Within GGA-PBE, orthorhombic CsVO2S [Pbcm] is found to have a formation energy of -1.95 eV per atom.
In experiments on PbWO4 (I41/a), the formation enthalpy is -268.1 kcal/mol (stolzite). scheelite-type PWO was studied in r2SCANh, where its formation energy equals -2.05 eV per atom.
Experimentally, La2O3 (P-3m1) has a formation enthalpy of -1800 kJ/mol (298 K). Within r²SCAN, orthorhombic lanthana [Pnma] is found to have a formation energy of -3.58 eV per atom.
orthorhombic MnCrSe2Br [Pnma] was studied in r²SCAN, where its formation energy equals -0.92 eV per atom.
rhombohedral Li2MnTeO6 [R3] was studied in GGA-PBE, where its formation energy equals -1.51 eV per atom.
Within r²SCAN, hexagonal BaSnWO6 [P6322] is found to have a formation energy of -2.43 eV per atom.
Within r²SCAN, trigonal Ba2Sn6Te9 [P-31m] is found to have a formation energy of -0.62 eV per atom.
cubic Li6AlMoO7F [F-43m] was studied in r²SCAN, where its formation energy equals -2.34 eV per atom.
Within GGA-PBE, cubic Tl2SiBr6 [Fm-3m] is found to have a formation energy of -0.74 eV per atom.
Within r²SCAN, orthorhombic lithium magnesium orthosilicate [Pmn21] is found to have a formation energy of -2.81 eV per atom.
Within GGA-PBE, tetragonal UMn4P2 [P42/mnm] is found to have a formation energy of -0.59 eV per atom.
orthorhombic NdRu2B2 [Fddd] (treated as non-magnetic) was studied in GGA-PBE, where its formation energy equals -0.50 eV per atom.
trigonal LiFe3O6 [P-31m] was studied in r2SCAN+U, where its formation energy equals -1.46 eV per atom.
tetragonal CoZrN [P4/nmm] was studied in r²SCAN, where its formation energy equals -1.23 eV per atom.
RbNaPb2S3 [Cc] was studied in r2SCAN+rVV10, where its formation energy equals -0.91 eV per atom.
Within r²SCAN, cubic LaMgNi4H7 [F-43m] is found to have a formation energy of -0.27 eV per atom.
Within r2SCAN+U, rhombohedral Sr2MnTeO6 [R-3] is found to have a formation energy of -2.42 eV per atom.
Experiment gives MgSeO4 (phase not stated) a formation enthalpy of -968.51 kJ/mol (298 K). Within HSE, orthorhombic magnesium selenate [Cmcm] is found to have a formation energy of -1.46 eV per atom.
rhombohedral Bi2Se2S [R-3m] was studied in r2SCAN+rVV10, where its formation energy equals -0.45 eV per atom.
trigonal Ba2HgTl3 [P3m1] was studied in r²SCAN, where its formation energy equals -0.51 eV per atom.
monoclinic yttrium nickelate was studied in r2SCAN+U, where its formation energy equals -2.51 eV per atom.
Within r²SCAN, tetragonal Pd2PtAg [P4/mmm] is found to have a formation energy of -0.02 eV per atom.
Fe2GeSe4 [P-42m] was studied in r²SCAN, where its formation energy equals -0.35 eV per atom.
ZrTiN2 [R-3m] was studied in r²SCAN, where its formation energy equals -1.89 eV per atom.